Calculated properties

Task: estimate the LDA on r²SCAN+rVV10 geometries result for a zero-bias junction of FE Hf₀.₅Zr₀.₅O₂(001) (Pca2_1) with Ti-terminated TiN(111) on both sides (8 cation planes thick, ordered alloy, rock-salt TiN strained to fit the film, abrupt single-domain model, polarization counted from cubic fluorite, with Ru in place of the metal of the electrode's first plane at its top interface, at the bottom electrode) (remark: the same calculation in r2SCAN+rVV10 missed its lab check; includes any change in the interface's bonding).
Answer: change in the electron barrier on polarization switching (pointing away from the electrode minus toward it) 0.64 eV

Task: estimate the RPBE on r²SCAN+rVV10 geometries result for a zero-bias junction of FE ZrO₂(001) (Pca2_1) with Ti-terminated TiN(111) on both sides (8 cation planes thick, rock-salt TiN strained to fit the film, abrupt single-domain model, polarization counted from cubic fluorite, with 1/2 O added and 1/2 H added for each outermost cation at its top interface, at the top electrode) (remark: the same calculation in r2SCAN+rVV10 missed its lab check; a band edge is near the Fermi level in r2SCAN+rVV10, so carriers may spill into the film; electrons in the film probably pin an interface's barrier; includes any change in the interface's bonding).
Answer: change in the electron barrier on polarization switching (pointing away from the electrode minus toward it) 0.11 eV